| crystal | space group | method | remark | highest zone-center phonon [cm⁻¹] |
|---|---|---|---|---|
| ZnCu4Sc | #216 | DFT-PBEsol | without LO-TO splitting | 348 |